r²SCAN run on TlFe2S2 (150) surface (space group Cmcm), top layer S, then TlFe2, from the bulk band edges finished: electron affinity = 3.78 eV